Calculated properties

- Na1 O6 Sr2 W1 (P21/c, No. 14): HSE06 magnitude of the largest O magnetic moment within atomic spheres 0.26 Bohr magnetons